Calculated properties

Within GFN1-xTB (tight binding), Ge₆O (space group P3̄1m, trigonal) (remark: doubtful; without LO-TO splitting) is found to have a highest phonon wavenumber at q = 0 (without LO–TO splitting) of 176 cm-1. NbCr₆Mo (space group P4/mmm, tetragonal) was studied in SevenNet-l3i5 (machine-learned potential) (remark: without LO-TO splitting), where its highest phonon wavenumber at q = 0 (without LO–TO splitting) equals 331 cm-1.